DFT results

alpha-quartz silica (space group P3<sub>2</sub>21), Al–Cu complex (Al<sub>Si</sub>–Cu<sub>i</sub>), charge -1, spin 1/2, about C2 symmetry, nucleus: O with 2 Si at 1.62 Å, 4.59 Å from the atom with the most spin, mean of 2 alike / HSE (remark: this charge is never the stable one) / oxygen-17 hyperfine interaction tensor eigenvalue closest to zero -3.51 MHz / oxygen-17 hyperfine interaction tensor eigenvalue with the middle absolute value -3.60 MHz / largest-magnitude principal value of the ¹⁷O hyperfine tensor -7.21 MHz / core-polarization contribution to the ¹⁷O isotropic hyperfine coupling constant 0.81 MHz
tetragonal germania, N–H complex (N<sub>O</sub>–H<sub>i</sub>), charge +1, spin 1/2, about Cs symmetry, nucleus: O with 3 Ge at 1.88 to 1.91 Å, 2.69 Å from the atom with the most spin, mean of 2 alike / HSE / oxygen-17 hyperfine interaction tensor eigenvalue closest to zero 0.58 MHz / oxygen-17 hyperfine interaction tensor eigenvalue with the middle absolute value 0.92 MHz / largest-magnitude principal value of the ¹⁷O hyperfine tensor -6.43 MHz / core-polarization contribution to the ¹⁷O isotropic hyperfine coupling constant 1.54 MHz
α-aluminum oxide, F–H complex (F<sub>O</sub>–H<sub>i</sub>), charge +1, spin 1/2, about C1 symmetry, nucleus: O with 4 Al at 1.86 to 1.98 Å and 1 H at 2.05 Å, 2.05 Å from the atom with the most spin / HSE (remark: this charge is never the stable one) / oxygen-17 hyperfine interaction tensor eigenvalue closest to zero -21.0 MHz / oxygen-17 hyperfine interaction tensor eigenvalue with the middle absolute value -21.0 MHz / largest-magnitude principal value of the ¹⁷O hyperfine tensor -44.0 MHz / core-polarization contribution to the ¹⁷O isotropic hyperfine coupling constant 5.61 MHz
wurtzite zinc oxide (space group P6<sub>3</sub>mc), Au on the Zn site (AuZn), charge +2, spin 1/2, about Cs symmetry, nucleus: O with 1 Au at 2.02 Å and 3 Zn at 2.02 to 2.05 Å, 2.79 Å from the atom with the most spin / HSE / oxygen-17 hyperfine interaction tensor eigenvalue closest to zero 1.99 MHz / oxygen-17 hyperfine interaction tensor eigenvalue with the middle absolute value 3.80 MHz / largest-magnitude principal value of the ¹⁷O hyperfine tensor -8.64 MHz / core-polarization contribution to the ¹⁷O isotropic hyperfine coupling constant 2.10 MHz
monoclinic hafnia (space group P2<sub>1</sub>/c), Cu in an interstitial position (Cu<sub>i</sub>), charge 0, spin 1/2, about C1 symmetry, nucleus: O with 4 Hf at 2.09 to 2.30 Å and 1 Cu at 2.20 Å, 2.2 Å from the atom with the most spin / HSE (remark: this charge is never the stable one) / oxygen-17 hyperfine interaction tensor eigenvalue closest to zero -41.9 MHz / oxygen-17 hyperfine interaction tensor eigenvalue with the middle absolute value -42.0 MHz / largest-magnitude principal value of the ¹⁷O hyperfine tensor -73.3 MHz / core-polarization contribution to the ¹⁷O isotropic hyperfine coupling constant 7.79 MHz
4H-silicon carbide, O on the C site (OC), 4H polytype, charge +1, spin 1/2, on the hexagonal site of C, about Cs symmetry, nucleus: O with 3 Si at 1.83 to 1.85 Å, part of the defect, 2.6 Å from the atom with the most spin / HSE / oxygen-17 hyperfine interaction tensor eigenvalue closest to zero -190 MHz / oxygen-17 hyperfine interaction tensor eigenvalue with the middle absolute value -190 MHz / largest-magnitude principal value of the ¹⁷O hyperfine tensor -215 MHz / core-polarization contribution to the ¹⁷O isotropic hyperfine coupling constant 3.12 MHz
ZrSiO<sub>4</sub> (zirconium silicate) (space group I4<sub>1</sub>/amd), Si vacancy defect (VSi), charge -3, spin 1/2, about Cs symmetry, nucleus: O with 1 Si at 1.62 Å and 2 Zr at 2.27 to 2.28 Å, 2.23 Å from the atom with the most spin / HSE (remark: this charge is never the stable one) / oxygen-17 hyperfine interaction tensor eigenvalue closest to zero -62.9 MHz / oxygen-17 hyperfine interaction tensor eigenvalue with the middle absolute value -63.1 MHz / largest-magnitude principal value of the ¹⁷O hyperfine tensor -102 MHz / core-polarization contribution to the ¹⁷O isotropic hyperfine coupling constant 9.56 MHz
InGaZnO<sub>4</sub> (IGZO) (space group P2/m), N–Si complex (NO–SiGa), Ga and Zn ordered in rows, charge +1, spin 1/2, on the O site with 2 Ga and 2 Zn at a mean 2.03 Å, about C1 symmetry, nucleus: O with 1 Si at 1.69 Å and 3 In at 2.27 to 2.32 Å, 2.6 Å from the atom with the most spin / HSE / oxygen-17 hyperfine interaction tensor eigenvalue closest to zero -2.68 MHz / oxygen-17 hyperfine interaction tensor eigenvalue with the middle absolute value -2.75 MHz / largest-magnitude principal value of the ¹⁷O hyperfine tensor -24.2 MHz / core-polarization contribution to the ¹⁷O isotropic hyperfine coupling constant 5.78 MHz